Compound; Symmetry; Theory; Result
NbReO6; P2_1; HSE06; "calculated smallest direct band-gap energy Eg,dir 3.48 eV; calculated band gap including spin-orbit coupling 3.21 eV"
KNaNbSbO6; R3; HSE06; "calculated smallest direct band-gap energy Eg,dir 4.33 eV; calculated band gap including spin-orbit coupling 4.28 eV"
Be2SeS; I-42d; HSE06; "calculated smallest direct band-gap energy Eg,dir 3.67 eV; mass per unit volume 3.43 g/cm³; E_hull (compound itself excluded from the hull) 10 meV/atom"
AcSCl; Pnma; r2SCAN+rVV10; calculated smallest direct band-gap energy Eg,dir 3.97 eV
GaAlSe3; I41/amd; HSE06; calculated smallest direct band-gap energy Eg,dir 1.81 eV
Ce2AlN3; C2/c; HSE06; calculated smallest direct band-gap energy Eg,dir 1.71 eV
In2V2O7; Fd-3m; HSE06; "calculated smallest direct band-gap energy Eg,dir 2.64 eV; mass per unit volume 6.24 g/cm³; E_hull (compound itself excluded from the hull) 91 meV/atom"
LiBaAgTe2; I-4m2; HSE06; "calculated smallest direct band-gap energy Eg,dir 1.50 eV; calculated band gap including spin-orbit coupling 1.33 eV"
KGaSe2; I4/mcm; HSE06; "calculated smallest direct band-gap energy Eg,dir 3.28 eV; calculated band gap including spin-orbit coupling 2.90 eV"
Ca3Y2O6; P-3m1; HSE06; calculated smallest direct band-gap energy Eg,dir 5.82 eV
In2Mo3O12; R-3c; r2SCAN+rVV10; calculated smallest direct band-gap energy Eg,dir 4.51 eV
Mg3MoO6; R3; HSE06; calculated smallest direct band-gap energy Eg,dir 4.02 eV